Compound  Case  Functional  Remark  Result
TMS-functionalized α-cristobalite SiO2(101) with 2.4 O-TMS and 2.4 OH per nm²  C atom (in C5H5F3O2; bonded to 3 H and C) of reacted trifluoroacetylacetone (enol) (turned into C6H8F3O2 (with CH3 from the slab, on Si)), adsorbate coverage of 0.61 per nm²  HSE06 ΔSCF on r2SCAN+rVV10 geometries  not checked against measurements; one of several forms of this termination; other products may be lower  core-level C 1s binding-energy shift (relative to C bonded to 3 H and C in gaseous Htfac) -1.57 eV
a-HfO2 with OH coverage of 6.7 nm⁻²  C atom (in C9H17N2Zr; bonded to 3 H and N; C-N 1.46 Å; one of 3 alike) of the adsorbed product of the step O-H* + ZrCp(NMe2)3 → O-Zr(C5H5)(NMe2)2* + HNMe2, adsorbate coverage of 0.84 per nm²  r2SCAN ΔSCF on r2SCAN+rVV10 geometries  not checked against measurements; one small patch, and a learned potential made the glass; the product may have lower forms  core-level C 1s binding-energy shift (relative to C bonded to 3 H and N in gaseous ZrCp(NMe2)3) -1.14 eV; initial-state part of the C 1s shift (relative to C bonded to 3 H and N in gaseous ZrCp(NMe2)3) -0.05 eV; final-state (screening) part of the C 1s shift (relative to C bonded to 3 H and N in gaseous ZrCp(NMe2)3) -1.09 eV
monoclinic ZrO2(001) hydroxylated to 7.5 bridged OH groups/nm²  C atom (in C4H10AlO; bonded to H, O and 2 C) of the adsorbed product of the step O-H* + AlMe2(OiPr) → O-AlMe(OiPr)* + CH4, adsorbate coverage of 0.93 per nm²  r2SCAN ΔSCF on r2SCAN+rVV10 geometries  not checked against measurements; the product may have lower forms  core-level C 1s binding-energy shift (relative to C bonded to H, O and 2 C in gaseous AlMe2(OiPr)) -0.94 eV; initial-state part of the C 1s shift (relative to C bonded to H, O and 2 C in gaseous AlMe2(OiPr)) 0.25 eV; final-state (screening) part of the C 1s shift (relative to C bonded to H, O and 2 C in gaseous AlMe2(OiPr)) -1.19 eV
bare (0001) surface of α-Al2O3  C atom (bonded to O and Co; C-O 1.17 Å, C-Co 1.74 Å; one of 2 alike) of intact adsorbed dicobalt hexacarbonyl tert-butylacetylene, adsorbate coverage of 0.73 per nm²  HSE06 ΔSCF on r2SCAN+rVV10 geometries  not checked against measurements; a bond of the surface opens; less sure, as electrons probably drifted into a level that the hole pulls down  core-level C 1s binding-energy shift (relative to C bonded to O and Co in gaseous CCTBA, a mean over 6 such atoms) -0.01 eV